Calculated properties

At the r2SCAN level, NbRh₂Ir (#123) shows an elastic modulus c11 of 474 GPa, an elastic modulus c12 of 218 GPa, an elastic modulus c13 of 199 GPa, an elastic modulus c33 of 477 GPa, an elastic modulus c44 of 214 GPa and an elastic modulus c66 of 219 GPa.